LaF3(0001), top La atom (originally bonded to 9 F) carrying 2 OCH3 (the surface has 2 F fewer), 1.33 nm² cell by r2SCAN+rVV10 => Bader partial charge on the lanthanum atom 2.36 e, overall QTAIM (Bader) charge of the ligands -1.46 e, outward displacement of the La atom 0.01 angstrom, shortest surface bond of the La atom 2.42 angstrom, no. of La-surface bonds left 7